formula & system & theory & remark & total electron impact ionisation cross-section at 50 eV [Å²] & total electron impact ionisation cross-section at 70 eV [Å²] & total electron impact ionisation cross-section at 100 eV [Å²] & total electron impact ionisation cross-section at 200 eV [Å²] & total electron impact ionisation cross-section at 500 eV [Å²] & total electron impact ionisation cross-section at 1000 eV [Å²] \\
\hline
gaseous Pt(MeCp)Me & name: methyl(methylcyclopentadienyl)platinum & binary-encounter-Bethe (BEB) theory on Hartree-Fock orbitals with an ωB97M-V threshold & not checked against measurements; Hartree-Fock's electronic state may differ from DFT's; a ground state's spin is unsure & 21.7 & 22.9 & 22.3 & 17.8 & 10.5 & 6.37 \\
gaseous Fe(PF3) & name: (trifluorophosphine)iron & binary-encounter-Bethe (BEB) theory on Hartree-Fock orbitals with an ωB97M-V threshold & not checked against measurements; Hartree-Fock's electronic state may differ from DFT's; a ground state's spin is unsure & 8.01 & 8.79 & 8.98 & 7.88 & 5.14 & 3.28 \\